Simulation summary

Q: What does LDA on r²SCAN+rVV10 geometries give for a slab of hexagonal wurtzite Ga<sub>0.67</sub>Sc<sub>0.33</sub>N(0001) in contact on both sides with the W-terminated surface of short-circuited WN(0001) electrodes (film 8 cation planes thick, ordered alloy with zigzag chains of the rarer cation, NiAs-type WN electrodes strained to fit it, single polarization domain) (remark: the same calculation in HSE06 missed its lab check; an interface reacted)?
A: The conduction-band offset from the electrode Fermi level (P away from the interface) is 0.93 eV, the Schottky barrier for electrons Φ<sub>Bn</sub> (P toward the contact) is 0.91 eV, the hole Schottky barrier height with polarization pointing away from the interface is 2.13 eV and the hole barrier height for polarization directed toward the interface is 2.15 eV.

Task: estimate the RPBE on r²SCAN+rVV10 geometries result for the TiN/o-Hf<sub>0.5</sub>Zr<sub>0.5</sub>O<sub>2</sub>/TiN stack in short circuit ((001)-oriented Pca2_1 film, Ti-terminated (111) electrodes) (8 cation planes thick, ordered alloy, rock-salt TiN strained to fit the film, single domain, polarization counted from cubic fluorite, with Al in place of all the outermost cations and 1/2 O removed for each outermost cation at its top interface, polarized toward the top interface) (remark: the same calculation in HSE06 missed its lab check; an interface reacted).
Answer: conduction-band offset from the electrode Fermi level (P away from the interface) 0.77 eV, Schottky barrier for electrons Φ<sub>Bn</sub> (P toward the contact) 0.51 eV, hole Schottky barrier height with polarization pointing away from the interface 3.37 eV and hole barrier height for polarization directed toward the interface 3.63 eV